Simulation summary

β-Si₃N₄, Ta at an interstitial site, charge +3, spin 1, about S6 symmetry, nucleus: N with 3 Si at 1.72 to 1.75 Å, 3.25 Å from the atom with the most spin, mean of 6 alike by hybrid DFT (HSE06) -> principal ¹⁴N hyperfine value (smallest in size) 0.44 MHz, principal ¹⁴N hyperfine value (middle in size) 0.45 MHz, principal ¹⁴N hyperfine value (largest in size) 1.76 MHz, core-polarization part of the isotropic ¹⁴N hyperfine coupling -0.28 MHz